compound & space group & system & theory & remark & result \\
\hline
4H-SiC & P63mc & B on C's site next to Sc on Si's site, 4H polytype, charge -1, spin 1/2, on the hexagonal site of C and the quasi-cubic site of Si, about Cs symmetry, nucleus: Si with 4 C at 1.88 to 1.89 Å, 3.28 Å from the atom with the most spin & PBEsol on HSE06 geometries & - & local spin population from Voronoi analysis 0.003 electrons \\
orthorhombic tantalum(V) nitride & - & substitutional lithium impurity at the tantalum site (Li$_{\mathrm{Ta}}$), Wyckoff position 4c, coordinated by 6 N at an average distance of 2.08 Å & DD-RSH-CAM & this charge state isn't settled & shortest Li–N separation, defect charge +2 2.00 Å; Li dopant offset from the lattice site at q = +2 0.71 Å; shortest Li–N separation, defect charge +1 2.08 Å; Li dopant offset from the lattice site at q = +1 0.36 Å; shortest Li–N separation, defect charge -4 2.08 Å; Li dopant offset from the lattice site at q = -4 0.04 Å \\
6-fold site of α-AlF$_3$(01$\bar{1}$2) & - & reaction Al* + F* + HI(g) → AlI* + HF(g) at a top Al atom (originally bonded to 6 F), 1.92 nm² surface cell & ωB97M-V//r2SCAN+rVV10 & not checked against measurements & reaction energy of ligand uptake 0.45 eV \\
amorphous mixed oxide of indium, gallium and zinc in the atomic proportions 5:1:6 & - & Ga atom (bonded to 4 O; 2.24 Å from the defect) at interstitial H (charge -1; as H on metal; nearest metals In at 1.8 Å, Ga at 2.2 Å, Zn at 2.6 Å, Zn at 2.7 Å and Ga at 2.9 Å) & r2SCAN & such values missed their lab check; a learned potential made the glass; usually not the lowest form at this charge & ⁷¹Ga quadrupolar coupling constant C_Q -12.8 MHz; EFG asymmetry parameter η 0.42 \\